Computed values

Q: What does hybrid DFT (HSE06) give for Pb replacing Zr (PbZr) in zirconium monosulfide [P4/nmm] (1-in-16 replacement)?
A: The mean density of states in a window of roughly ±0.4 eV centred on E_F is 0.442 states/eV per atom.

Task: estimate the DFT-PBEsol result for Zr replacing U (ZrU) in UFe₂P₂ [I4/mmm] (1-in-5 replacement).
Answer: mean density of states in a window of roughly ±0.4 eV centred on E_F 1.269 states/eV per atom, total magnetization of the cell 0.007 μB and maximum site-projected spin moment 0.001 μB

Q: What does DFT-PBEsol give for the neutral Co vacancy (VCo) in Ir₂CoAl₃ [P4/mmm] (24 atoms/cell)?
A: The mean density of states in a window of roughly ±0.4 eV centred on E_F is 0.286 states/eV per atom, the total magnetization of the cell is 0.083 μB and the maximum site-projected spin moment is 0.039 μB.

Task: estimate the DFT (r2SCAN) result for Zn replacing In (ZnIn) (site 2 of 3) in Ca₂AgIn₈ [P4/mmm] (1-in-32 replacement).
Answer: mean density of states in a window of roughly ±0.4 eV centred on E_F 0.404 states/eV per atom

Task: estimate the DFT (r2SCAN) result for Sc replacing Y (ScY) in YPd₅Sn [P4/mmm] (with 25% scandium).
Answer: mean density of states in a window of roughly ±0.4 eV centred on E_F 0.207 states/eV per atom

Task: estimate the hybrid DFT (HSE06) result for TiAgZn₆ [P4/mmm].
Answer: mean density of states in a window of roughly ±0.4 eV centred on E_F 0.282 states/eV per atom

Task: estimate the hybrid DFT (HSE06) result for Se substituting for B (3-fold site) in UFe2B6 [Immm] (1 in 18).
Answer: mean density of states in a window of roughly ±0.4 eV centred on E_F 0.223 states/eV per atom, spin polarization around the Fermi energy -11.26 %, total magnetization of the cell 13.5 μB and maximum site-projected spin moment 1.652 μB

Task: estimate the DFT (r2SCAN) result for Al replacing Ni (AlNi) in Pd₅Ni₂ [I4/mmm] (1-in-10 replacement).
Answer: mean density of states in a window of roughly ±0.4 eV centred on E_F 1.186 states/eV per atom, spin polarization around the Fermi energy -38.75 %, total magnetization of the cell 13.3 μB and maximum site-projected spin moment 0.837 μB

Q: What does optB88-vdW give for Sr₂PtZn₃Ga₄ [P4̄m2]?
A: The mean density of states in a window of roughly ±0.4 eV centred on E_F is 0.444 states/eV per atom.

Task: estimate the rev-vdW-DF2 result for the neutral Ge vacancy (VGe) in LaPdZnGe₂ [I4̄m2] (25 atoms/cell).
Answer: mean density of states in a window of roughly ±0.4 eV centred on E_F 0.378 states/eV per atom

Q: What does DFT-PBEsol give for AgInSnSe₄ [Imma]?
A: The mean density of states in a window of roughly ±0.4 eV centred on E_F is 0.300 states/eV per atom.

Task: estimate the DFT-PBEsol result for TiRh7 [Fm-3m].
Answer: mean density of states in a window of roughly ±0.4 eV centred on E_F 0.980 states/eV per atom

Task: estimate the DFT-PBEsol result for Ga replacing Sn (GaSn) (next to 3 Ag and 6 Lu) in LuAgSn [P31m] (1-in-9 replacement).
Answer: mean density of states in a window of roughly ±0.4 eV centred on E_F 0.269 states/eV per atom

Q: What does DFT-PBEsol give for neutral Li at an interstitial site (Liᵢ) in Ni₄ZnO₈ [R3̄m] (26 atoms/cell) (remark: not the ground state)?
A: The mean density of states in a window of roughly ±0.4 eV centred on E_F is 0.493 states/eV per atom, the spin polarization around the Fermi energy is 39.96 %, the total magnetization of the cell is 4.748 μB and the maximum site-projected spin moment is 1.352 μB.

Task: estimate the DFT (r2SCAN) result for the neutral Cu vacancy (VCu) (next to 2 Au, 3 Cu and 5 Sn) in AuCu₅Sn₄ [P1] (30 atoms/cell).
Answer: mean density of states in a window of roughly ±0.4 eV centred on E_F 0.323 states/eV per atom

Q: What does hybrid DFT (HSE06) give for Ir replacing Co (IrCo) in LaCoAl [Pbcm] (1-in-8 replacement) (remark: doubtful: it relaxed to a cell whose proportions differ from the given one's by over 8%)?
A: The mean density of states in a window of roughly ±0.4 eV centred on E_F is 0.372 states/eV per atom.

Q: What does DFT (r2SCAN) give for Ta replacing vanadium (Ta_V) (site 2 of 2) in V₄MnIr₅ [P4/mmm] (with 12.5% tantalum)?
A: The mean density of states in a window of roughly ±0.4 eV centred on E_F is 0.808 states/eV per atom and the spin polarization around the Fermi energy is 11.09 %.

Task: estimate the r2SCAN+SOC result for the neutral N vacancy (VN) (site 3 of 6) in Hf₆ZrCN₆ [R3m] (56 atoms/cell).
Answer: mean density of states in a window of roughly ±0.4 eV centred on E_F 0.283 states/eV per atom

Q: What does DFT-PBEsol give for Ni replacing Cu (NiCu) in TaPtCu₄ [F4̄3m] (with 25% nickel) (remark: doubtful: the average over energy may be far from the value at the Fermi level itself, and can even change the other way)?
A: The mean density of states in a window of roughly ±0.4 eV centred on E_F is 0.500 states/eV per atom.

Task: estimate the optB88-vdW result for YAuBi₂ [P4/mmm].
Answer: mean density of states in a window of roughly ±0.4 eV centred on E_F 0.471 states/eV per atom

Task: estimate the DFT-PBEsol result for a neutral La-on-Ru antisite in LaRuRhAs2 [I-4m2] (25-atom cell).
Answer: mean density of states in a window of roughly ±0.4 eV centred on E_F 0.529 states/eV per atom

Q: What does hybrid DFT (HSE06) give for a neutral Ta vacancy in TaRuPt2 [P4/mmm] (32-atom cell)?
A: The mean density of states in a window of roughly ±0.4 eV centred on E_F is 0.448 states/eV per atom.

Q: What does DFT (r2SCAN) give for O replacing N (ON) in SrIrBN [P4/nmm] (1-in-8 replacement)?
A: The mean density of states in a window of roughly ±0.4 eV centred on E_F is 0.329 states/eV per atom.

Q: What does rVV10 give for the neutral Pt vacancy (VPt) (5-fold site) in Ca₂Pt₃AgGe₄ [P4̄m2] (30 atoms/cell)?
A: The mean density of states in a window of roughly ±0.4 eV centred on E_F is 0.464 states/eV per atom.